Computed values

1. cubic Cs₄H₆Pt (No. 229): r²SCAN+rVV10 lightness (L*) 25, CIELAB a* 42, CIELAB b* (+ yellow, − blue) 3, chroma in the CIE L*a*b* colour space 42
2. hexagonal ScZr₅ (No. 189): DFT-r2SCAN lightness (L*) 83, CIELAB a* -1, CIELAB b* (+ yellow, − blue) 1, chroma in the CIE L*a*b* colour space 2
3. tetragonal BIr₂Mg₂Sr (No. 123): DFT-r2SCAN lightness (L*) 64, CIELAB a* 9, CIELAB b* (+ yellow, − blue) -3, chroma in the CIE L*a*b* colour space 10
4. rhombohedral In₃Pd₃Zn (No. 166): DFT-r2SCAN lightness (L*) 77, CIELAB a* 14, CIELAB b* (+ yellow, − blue) 6, chroma in the CIE L*a*b* colour space 15